| formula | space group | system | functional | remark | result |
|---|---|---|---|---|---|
| gas-phase DEA channel Ta(OH)4 + e⁻ → Ta(OH)3 + OH⁻ | - | - | CCSD(T)//ωB97X-D3(BJ) | not checked against measurements | thermochemical onset at 0 K 2.55 eV |
| formation of NbCl4 and CH3Cl from NbCl5 and CH3 via gas-phase abstraction | - | - | transition-state theory with Eckart tunneling on ωB97M-V//ωB97X-D3(BJ) | not checked against measurements | log10(k_∞/k_coll) at 100 °C -6.5; log10(k_∞/k_coll) at 200 °C -5.8; log10(k_∞/k_coll) at 300 °C -5.4; log10(k_∞/k_coll) at 400 °C -5.1 |
| (211) twin boundary of C11b WSi2 with an interstitial H atom | - | 1 solute atom per 0.85 nm² | RPBE | not checked against measurements | Rice-Wang change in work of separation per solute atom, solute left in its as-cleaved position (negative if embrittling) -1.06 eV |
| amorphous multicomponent oxide with In, Ga and Zn cations in a mole ratio of 2:1:2 | - | In atom (bonded to 6 O; 3.86 Å from the defect) at an O vacancy holding one H (charge +1; as H on metal; the missing O was bonded to 3 In; nearest metals In at 2.1 Å, In at 2.1 Å, In at 2.6 Å, In at 3.3 Å and Zn at 3.5 Å) | r2SCAN | such values missed their lab check, which had only other elements; a learned potential made the glass | ¹¹⁵In NQCC (C_Q) -299 MHz; electric-field-gradient (EFG) asymmetry η 0.70 |
| MoB | I41/amd | r²SCAN geometry | r2SCAN | - | ρλ along the a axis at constant λ 9.22 ×10⁻¹⁶ Ω m²; product of bulk resistivity and electron mean free path for current along c, with constant mean free path 13.9 ×10⁻¹⁶ Ω m²; ratio λ/⟨σ⟩ of mean free path to direction-averaged conductivity (constant λ) 10.4 ×10⁻¹⁶ Ω m² |
| one Ne atom on free-standing pristine monolayer 1T-PtSe2 | - | - | HSE06-D3(BJ) on r2SCAN+rVV10 geometries | r2SCAN+rVV10 missed its lab check on the few such cases measured; bonds of the sheet break open; may not be converged; partly strain, at r2SCAN+rVV10's lattice constant | energy at the top of the permeation barrier, measured from the gas-phase level 6.10 eV; E_a for membrane permeation (from the physisorbed state) 6.14 eV |
| amorphous Ga2O3 | - | Ga atom (bonded to 5 O at 1.85 to 1.97 Å), defect-free, quenched sample 2 | r2SCAN with semicore states | such values missed their lab check; a learned potential made the glass | ⁷¹Ga quadrupole coupling constant (C_Q) -5.0 MHz |
| Cu | Fm-3m | Ti replacing Cu at the peak of the γ-surface path for a 1/6[11-2] displacement on (111) | r2SCAN | not checked against measurements | segregation energy at the site closest to the fault plane (negative = bound) -0.037 eV; change in fault energy per 1% of sites, estimated for a dilute random solid solution -1.9 mJ/m² |
| bismuth-doped germanium (Fd-3m) with a substitutional dopant concentration of 2.0×10²⁰ cm⁻³ (0.463 at.%) | - | neutral dopants arranged periodically, fixed undoped r2SCAN cell, without spin-orbit interaction, E_c evaluated at L | TASK on r2SCAN geometries | not checked against measurements; the sampled k-points may miss some valleys | penetration of the Fermi level into the conduction band of the impurity-free host with as many electrons in a uniform positive background 0.200 eV |
| Ca2InN | Cmcm | crystal structure from r2SCAN, cell edges a, c, b in order of increasing length | LAK + Boltzmann transport with a constant mean free path | the same calculation in r2SCAN missed its lab check; so anisotropic that a polycrystal's value can lie far from the mean; numerically unsure, as it hardly conducts in one direction | 1/(e·abs(mean R_H)) at 295 K 0.481 ×10²² cm⁻³ |
| the gas-phase reaction TiCl → Ti + Cl | - | - | CCSD(T)//PBE0-D3(BJ) | a ground state's spin is unsure | reaction enthalpy for bond cleavage at 298 K 407.5 kJ/mol |
| monoclinic HfO2 | - | C_O, 3-coordinate O site, mean O–Hf bond length 2.08 Å, spin-only moments 1 μB (charge +1) and 0 μB (charge 0), charge 0 in a higher-lying local minimum | DD-r2SCAN | it has rearranged away from the named sites; one charge is never the lowest (negative U); such values missed their lab check | lattice relaxation energy in charge state +1, starting from the relaxed structure of charge state 0 1.53 eV; Huang–Rhys factor in charge state +1, starting from the geometry of charge state 0 66; accepting-mode phonon energy ħΩ for charge state +1, along the +1/0 configuration coordinate 20 meV; lattice relaxation energy in charge state 0, starting from the relaxed structure of charge state +1 1.39 eV; Huang–Rhys factor in charge state 0, starting from the geometry of charge state +1 44; accepting-mode phonon energy ħΩ for charge state 0, along the +1/0 configuration coordinate 28 meV |
| Au substituting for Si at the Σ5 (210)[001] symmetric tilt grain boundary in diamond-cubic Si | - | substituting for Si 3.0 Å from the boundary plane, charge 0, one solute atom per 0.99 nm² | r2SCAN | not checked against measurements | solute segregation energy, referenced to a substitutional site in bulk Si (negative values favour segregation) -0.24 eV |
| wurtzite AlN co-doped with B (4.17% of cation sites) and Gd (4.17% of cation sites) | - | 0 GPa, Al44B2Gd2N48 quasirandom supercell, single configuration | LDA | - | c-axis longitudinal speed of sound under open-circuit conditions 10.22 km/s |
| gas-phase formation of Ga(NH2NH)F2 and HF from GaF3 and N2H4 by protonolysis | - | - | PBE0-D3(BJ)//ωB97X-D3(BJ) | - | H(products) − H(reactants) at 298 K 26.4 kJ/mol |
| monoclinic Hf0.5Zr0.5O2 (P21/c) alloyed with Ga and Ta at 3.12% and 3.12% of the metal sites, respectively | - | 0 GPa, Hf15Zr15GaTaO64 quasirandom supercell, single configuration | r2SCAN | - | mean strain-clamped static permittivity, electronic plus ionic 19.2; lowest principal low-frequency permittivity at constant strain, electronic plus ionic 16.0; middle principal static relative permittivity at fixed strain 20.0; maximum principal value of the clamped static dielectric tensor (constant strain) 21.7 |